1. PdO2 (space group P-3m1): optB86b-vdW density 6.68 g/cm³, energy above competing phases 14 meV/atom; vs experiment: PdO2 (rutile, P42/mnm): density 7.44 g/cm³ (powder, pycnometric)
2. Co2IrPt2 (space group R-3m, rhombohedral): r²SCAN calculated band gap 0.0 eV
3. GdAl34BN36 (space group P3m1): HSE calculated band gap 4.5 eV
4. Ba6Al2O9 (space group I4/m): r2SCAN+rVV10 net magnetic moment 0.0 μB/atom
5. Rb2Mg7Te8 (space group P-4m2, tetragonal), face: (1 1 9): a learned potential, on slabs that it relaxed and DFT didn't mean surface energy of the equilibrium shape, from slabs that a learned potential relaxed and DFT didn't 0.31 J/m², share of the equilibrium shape on its main form of face, from slabs that a learned potential relaxed and DFT didn't 47 %, flatness of the equilibrium shape, from slabs that a learned potential relaxed and DFT didn't 2.5, elongation of the equilibrium shape, from slabs that a learned potential relaxed and DFT didn't 1, sphericity of the equilibrium shape, from slabs that a learned potential relaxed and DFT didn't 0.79, share of the equilibrium shape on {119}, from slabs that a learned potential relaxed and DFT didn't 23 %
6. Co9Ga8Sb2 (space group C2/m): r²SCAN largest atomic moment 0.77 μB, magnetisation 0.00 T, size of the spin polarisation at Fermi level 0.00 %, lead of parallel spins over the best other order -26 meV per magnetic atom
7. SrHfSiO5 (space group C2/c): HSE (remark: without LO-TO splitting) highest zone-center phonon frequency 971 cm-1
8. TiPtSi (space group F-43m, cubic): GGA-PBEsol volume 17 Å³/atom
9. HgScAlSiO6 (space group C2, monoclinic), (100)-oriented surface: r²SCAN surface energy 0.9 J/m2
10. HgZn2BeTe4 (space group P-42m), (201) surface: r2SCAN+rVV10 surface energy 0.5 J/m2
11. YAu2 (space group I4/mmm, tetragonal): r2SCAN+rVV10 density 13.02 g/cm³, energy above competing phases -66 meV/atom, cohesive energy 4.90 eV/atom, states at Fermi level 0.34 per eV per atom
12. Al3Ti8N7 (space group R-3m, rhombohedral), (01-15)-oriented surface: r²SCAN surface energy 2.1 J/m2
13. Cs3AsS4 (space group Pnma): r2SCAN+rVV10 net magnetic moment 0.0 μB/atom
14. Cd2Cr3IrS8 (space group P4332, cubic), (100)-oriented surface: the study of adsorption in HSE06 (starting from r2SCAN's structures) adsorption energy of H by HSE06 -0.35 eV
15. Ba7Ta6O21 (space group R-3m), (0001) surface: RPBE adsorption energy of H by RPBE 0.83 eV
16. Ga36AsN35 (space group Pm, monoclinic): r²SCAN shear modulus 109 GPa, Young's modulus 273 GPa
17. TiIrO4 (space group Cmmm, orthorhombic), (010)-oriented surface: r²SCAN work function 6.0 eV
18. CuHg2Be2GaTe6 (space group C2), interstitial H: r2SCAN+rVV10, against HSE06's band edges defect's donor level, below the conduction-band bottom 0.77 eV, defect's acceptor level, above the valence-band top 0.71 eV, defect's deepest level, from the nearer band edge 0.71 eV, formation energy of interstitial H⁺ at the valence-band top 1.28 eV
19. melanothallite (Cu2OCl2): r²SCAN net magnetic moment 0.0 μB/atom
20. Be4Si4SbAs7 (space group P1, triclinic): HSE net magnetic moment 0.0 μB/atom
21. Co2AuGe4 (space group R-3m, rhombohedral): r²SCAN net magnetic moment 0.0 μB/atom
22. Sc5Ir4Ga (space group Cmmm, orthorhombic): r²SCAN density 10.43 g/cm³, energy above competing phases 2 meV/atom, cohesive energy 6.18 eV/atom, states at Fermi level 0.20 per eV per atom
23. ZnSn3O7 (space group P63, hexagonal): r²SCAN shear modulus 79 GPa, Young's modulus 206 GPa
24. α-PbO2-type germania: HSE calculated least direct gap 3.90 eV; vs experiment: GeO2 (rutile, P42/mnm): band gap 4.68 eV
25. tantalum monoboride (TaB) (space group Cmcm, orthorhombic), (111)-oriented surface: r²SCAN surface energy 3.3 J/m2
26. Mg3MnCo4Ni (space group Imma, orthorhombic), (010)-oriented surface: RPBE adsorption energy of whole N2 in RPBE -0.47 eV
27. CuMg4O5 (space group Pnnm, orthorhombic), (001)-oriented surface: r²SCAN surface energy 1.1 J/m2
28. Re16C5N3 (space group P-6m2, hexagonal): r²SCAN calculated band gap 0.0 eV
29. Tb3Au3GeSb3 (space group R3c, rhombohedral), (01-12)-oriented surface: r²SCAN surface energy 0.9 J/m2
30. TiAsTe4 (space group Cm, monoclinic): r2SCAN+D4 net magnetic moment 0.0 μB/atom
31. CaN7 (space group R-3m, rhombohedral): r²SCAN density 1.34 g/cm³, energy above competing phases 81 meV/atom, cohesive energy 4.62 eV/atom, states at Fermi level 0.41 per eV per atom
32. V9W3Au6C8 (space group P31m, trigonal): r²SCAN shear modulus 96 GPa, Young's modulus 251 GPa